When PbSnCTe (space group R3m) (+3% uniaxial strain along [11-20]) is calculated with rev-vdW-DF2, the mean transverse strain ε<sub>trans</sub> is -1.123 %. When 4H-SiC (space group P63mc) (+2% uniaxial strain along [11-20]) is calculated with DFT (PBEsol), the mean transverse strain ε<sub>trans</sub> is -0.315 %. When HfTiZr<sub>2</sub>O<sub>8</sub> (space group No. 121) (uniaxially strained by -1.5% along [001]) is calculated with r2SCAN meta-GGA, the mean transverse strain ε<sub>trans</sub> is 0.260 %. We ran r2SCAN meta-GGA on W<sub>3</sub>Mo<sub>5</sub>N<sub>8</sub> (space group No. 156) (uniaxially strained by +0.8% along [0001]) and found that its mean transverse strain ε<sub>trans</sub> is -0.184 %. We ran DFT (PBEsol) on NiAg (space group No. 166) (uniaxially strained by +1.5% along [0001]) and found that its mean transverse strain ε<sub>trans</sub> is -0.368 %. When YCu<sub>4</sub>Al<sub>8</sub> (space group No. 139) (uniaxially strained by +1.5% along [110]) is calculated with DFT (PBE), the mean transverse strain ε<sub>trans</sub> is -0.319 %. We ran DFT (PBEsol) on InGaAsSb (space group No. 160) (uniaxially strained by -0.75% along [11-20]) and found that its mean transverse strain ε<sub>trans</sub> is 0.203 %. When GeSi<sub>7</sub> (space group No. 160) (uniaxially strained by +1.5% along [0001]) is calculated with DFT (PBEsol), the mean transverse strain ε<sub>trans</sub> is -0.260 %. We ran DFT (PBEsol) on SiGeO4 (space group I41md) (+2% uniaxial strain along [001]) and found that its mean transverse strain ε<sub>trans</sub> is -0.661 %. We ran r2SCAN meta-GGA on SiO2 (space group P6222) (+2% uniaxial strain along [0001]) and found that its mean transverse strain ε<sub>trans</sub> is -0.827 %. When HfMoPb<sub>2</sub>S<sub>4</sub> (space group No. 187) (uniaxially strained by +1.5% along [1-100]) is calculated with rev-vdW-DF2, the mean transverse strain ε<sub>trans</sub> is -0.403 %. We ran DFT (PBE) on MgCr<sub>4</sub>S<sub>8</sub> (space group No. 160) (uniaxially strained by +4.5% along [11-20]) and found that its mean transverse strain ε<sub>trans</sub> is -1.277 %. We ran DFT (PBEsol) on LaScO3 (space group P63/mmc) (+2% uniaxial strain along [0001]) and found that its mean transverse strain ε<sub>trans</sub> is -0.619 %. We ran DFT-LDA on SnGe<sub>3</sub> (space group No. 156) (uniaxially strained by -0.5% along [0001]) and found that its mean transverse strain ε<sub>trans</sub> is 0.115 %. When Co<sub>4</sub>Cu<sub>3</sub>Al<sub>7</sub> (space group No. 156) (uniaxially strained by -0.8% along [11-20]) is calculated with DFT (PBE), the mean transverse strain ε<sub>trans</sub> is 0.240 %. When Bi<sub>2</sub>FeAlO<sub>6</sub> (space group No. 146) (uniaxially strained by +1% along [0001]) is calculated with DFT (PBE), the mean transverse strain ε<sub>trans</sub> is -0.108 %.